- SiGe (R-3m), +1.5% biaxial strain in the (0001) plane: PW91 computed smallest direct gap 0.192 eV
- Pb3ZrTi2O9 (No. 123): rSCAN computed smallest direct gap 1.938 eV
- 2H-SiC (P63mc), +3% biaxial strain in the (0001) plane: hybrid DFT (HSE06) computed smallest direct gap 4.671 eV [experiment: unstrained SiC (3C, F-43m): smallest direct gap 5.8 eV (X5v-X1c critical point transition, assigned with band calculation, reflectivity)]
- Na6SiWO8 (No. 3), +1% biaxial strain in the (100) plane, other dimensions held: r²SCAN0 computed smallest direct gap 5.558 eV